Computed values

formula & symmetry & case & method & remark & result \\
\hline
Ba4FeNbO8 & #14 & - & r²SCAN+U & - & density 5.81 g/cm^3; formation energy with respect to competing phases -17 meV/atom \\
Cu3NbO4 & #121 & (213) surface & r2SCAN & perhaps lowered by a distortion & surface energy γ 0.40 J/m^2 \\
Li4Ni3Co(PO4)4 & #6 & - & a learned potential, Reuss's bound at 300 K, on a structure that the potential relaxed and DFT didn't & - & Reuss bulk modulus at 300 K from a machine-learning interatomic potential 106.4 GPa \\
elpasolite Cs2NaScF6 & Fm-3m & - & HSE06 & - & calculated band gap 9.44 eV \\
Ca5(BO3)3F & #8 & - & diffusion Monte Carlo on cohesion (with LDA's fixed nodes, against r²SCAN) & - & DMC correction to E_coh -0.10 eV per atom \\
Fe2O(BO3) & #14 & - & r²SCAN+U & - & K_0 155 GPa \\
CsBrF6 & #148 & - & r2SCAN & - & magnetic moment per atom 0.00 μB/atom \\
Ti2Pd3 & #63 & - & PBEsol+DMFT at 600 K with a fixed double counting & - & magnetic-ion contribution to the states at the poorer edge of the DMFT gap (0 if there is no gap or a wide band sets it) 0.00 % \\